First-principles data

| Compound | Space group | System | measured | Method | Remark | Result |
|---|---|---|---|---|---|---|
| TaMoS2Se2 | P3m1 | Cl substituting for Se (next to 3 Mo), 1 in 8 | - | PBE+D3(BJ) | - | cell parameter a 3.285 angstrom; lattice constant c 12.19 angstrom; average distance from the dopant site to its 3 nearest neighbors 2.482 angstrom; relative change in mean atomic volume -1.619 % |
| Hf3Zr2S9Se | Cm | sheet, 2 layers | - | r2SCAN+D3(BJ) | - | mean nearest-neighbour distance 2.553 angstrom; thickness between the outermost atoms 9.027 angstrom; mean layer spacing 5.928 angstrom |
| cubic ReSTe | F-43m, no. 216 | (001) slab, 10.0 Å film | - | WC | doubtful: it includes the strain energy of another functional's geometry | surface energy 0.64 J m-2 |
| rhombohedral ordered InP0.5Sb0.5 | R-3m, no. 166 | (11-20) slab, 4.0 Å film | - | DFT-PBEsol | doubtful: it includes the strain energy of another functional's geometry | surface energy 0.50 J m-2 |
| ZnNi2O4 | I41/a | Ga substituting for Zn, 1 in 4 | - | DFT-PBEsol | - | electronic DOS in a window of about ±0.4 eV centered on the Fermi energy 0.509 states/eV per atom; spin polarization ratio near the Fermi energy 85.73 %; net magnetic moment of the simulation cell (spin only) 8.997 Bohr magnetons; maximum atom-resolved spin moment 0.860 Bohr magnetons |
| HfZrTiN3 | P3m1 | neutral Zr-on-Ti antisite, 24-atom cell, from the pure elements | - | DFT-r2SCAN | - | E_f 0.06 eV |
| CaC2-type yttrium dicarbide | - | (100) slab, 7.2 Å film | - | DFT-r2SCAN | - | electronic DOS in a window of about ±0.2 eV centered on the Fermi energy 0.302 states/eV per atom |
| CuAu-ordered In0.5Ga0.5P | P-4m2, no. 115 | Si atom occupying a Ga lattice site, 25% Si | - | DFT-PBEsol | - | cell parameter a 4.000 angstrom; lattice constant c 5.624 angstrom; average distance from the dopant site to its 4 nearest neighbors 2.318 angstrom; relative change in mean atomic volume -0.427 % |
| Zn3Cd2HgS6 | P1 | - | - | Stillinger-Weber (force field) | - | B0 70 GPa |
| TiS2 | P-3m1 | - | - | PBE+D3(BJ) | doubtful: the average over energy may be far from the value at the Fermi level itself, and can even change the other way | electronic DOS in a window of about ±0.2 eV centered on the Fermi energy 0.178 states/eV per atom |
| WC-type tantalum carbide | - | (11-20) slab, 9.1 Å film | - | DFT-PBEsol | - | electronic DOS in a window of about ±0.2 eV centered on the Fermi energy 0.549 states/eV per atom |
| orthorhombic ordered Hf0.75Zr0.25GeSi | C222, no. 21 | - | - | PET-OMat-S (machine-learned potential) | - | E_form -0.47 eV per atom |
| beta-Ge3N4 | P63/m | (0001) surface, 7.7 Å film | - | DFT-PBEsol | - | mean nearest-neighbour distance 1.798 angstrom; separation of the film's two opposite outermost atomic planes 6.851 angstrom; minimum distance between any two atoms 1.728 angstrom |
| trigonal Bi2Se | P-3m1, no. 164 | neutral Bi vacancy (site 2 of 4), 36-atom cell | - | DFT-r2SCAN | - | average displacement of first-nearest-neighbor atoms away from the defect site 0.157 angstrom; largest host-atom relaxation distance 1.282 angstrom |
| rutile (titanium dioxide) | - | - | a = 4.59 Å (tP6), density 4.26 g/cm³ (rutile, white pigment) | DFT-PBE | - | cell parameter a 4.647 angstrom; lattice constant c 2.968 angstrom; volumetric mass density 4.140 g/cm^3; mean nearest-neighbour distance 1.960 angstrom; average distance from Ti to its 6 nearest neighbors 1.975 angstrom |
| zinc blende ZnSe | - | (110) slab, 10.1 Å film | bulk ZnSe (F-43m): band gap 2.58 eV (298 K, direct) | HSE06@PBE | - | theoretical energy band gap 2.63 eV |
| Sn4S5Te3 | - | sheet | - | DFT-PBE | - | mean nearest-neighbour distance 2.687 angstrom; thickness between the outermost atoms 3.910 angstrom; cell parameter a 3.777 angstrom; length of lattice vector b 13.49 angstrom; average distance from Te to its 3 nearest neighbors 2.941 angstrom |
| tetragonal ordered Cd0.5Hg0.5S | P-4m2, no. 115 | - | - | Stillinger-Weber (force field) | - | modulus of rigidity (Hill average) 32.34 GPa; modulus of elasticity (Hill average) 83.16 GPa; mixing enthalpy with respect to F-43m HgS and F-43m CdS 0.052 meV per atom; isotropic Poisson ratio (VRH) 0.286; aggregate compressional wave velocity VP 4.148 km/s; transverse elastic wave velocity in the polycrystal 2.272 km/s |
| sylvanite AgAuTe4 | - | neutral Ag self-interstitial, 24-atom cell | - | DFT-PBEsol | - | largest host-atom relaxation distance 0.304 angstrom |
| orthorhombic Al4TaTi | Amm2, no. 38 | (010) slab, 5.9 Å film | - | DFT-PBE | - | surface energy 1.79 J m-2 |
| MoPt2-type Ni2V | - | (010) slab, 3.6 Å film | - | DFT-r2SCAN | doubtful: it includes the strain energy of another functional's geometry | surface energy 2.94 J m-2 |
| hexagonal ordered Sn0.5Ge0.5 | P6_3mc, no. 186 | (10-10) slab, 11.1 Å film, hydrogen-capped | - | DFT-r2SCAN | - | EA 3.63 eV |
| monoclinic NbTa2Te6 | C2/m, no. 12 | (010) slab, 5.4 Å film | - | DFT-PBEsol | - | mean nearest-neighbour distance 2.672 angstrom; separation of the film's two opposite outermost atomic planes 4.241 angstrom; minimum distance between any two atoms 2.558 angstrom |
| tetragonal Zn6STe5 | P-4m2, no. 115 | neutral Zn self-interstitial, 24-atom cell | - | DFT-r2SCAN | - | net magnetic moment of the simulation cell (spin only) 0.000 Bohr magnetons; maximum atom-resolved spin moment 0.000 Bohr magnetons |
| hexagonal PdBaNaH3 | P6_3/mmc, no. 194 | - | - | DFT-PBEsol | - | E_form -0.54 eV per atom |
| lanthanum tritelluride (LaTe3) | - | P atom occupying a Te lattice site (5-fold site) in a sheet, 1 in 24 | - | WC | - | electronic DOS in a window of about ±0.4 eV centered on the Fermi energy 0.329 states/eV per atom |
| hexagonal ordered Si0.5Ge0.5 | P-6m2, no. 187 | Al atom occupying a Si lattice site (next to 4 Si), 1 in 36 | - | DFT-PBE | doubtful | energy of substitution 0.21 eV |
| Cd4HgS5 | Cm | N substituting for S (site 3 of 5), 1 in 15 | - | DFT-PBE | - | cell parameter a 7.208 angstrom; length of lattice vector b 4.161 angstrom; lattice constant c 17.21 angstrom; average distance from the dopant site to its 4 nearest neighbors 2.214 angstrom; relative change in mean atomic volume -2.980 % |
| tetragonal ordered PbZr0.5Ti0.5O3 | P4mm, no. 99 | neutral O vacancy (next to 1 Ti), 30-atom cell | - | LDA+U | - | theoretical largest spacing between adjacent energy levels near the Fermi level 1.768 eV; theoretical E_LUMO − E_HOMO 0.000 eV |
| tetragonal RhLaSi3 | I4mm, no. 107 | Sb atom occupying a Si lattice site (5-fold site), 1 in 15 | - | DFT-r2SCAN | - | energy of substitution 0.47 eV |
| trigonal lanthanum lutetium oxide (LaLuO3) | P3m1, no. 156 | - | - | DFT-PBE | doubtful: the cell is unstable against strain in DFT | single-crystal elastic constant C11 205.4 GPa; single-crystal elastic constant C12 141.2 GPa; single-crystal elastic constant C13 77.25 GPa; single-crystal elastic constant C33 141.6 GPa; single-crystal elastic constant C44 62.25 GPa |
| chalcopyrite CuInS2 | I-42d | (110) surface, 3.9 Å film | - | DFT (LDA) | doubtful: it includes the strain energy of another functional's geometry | surface energy 0.54 J m-2 |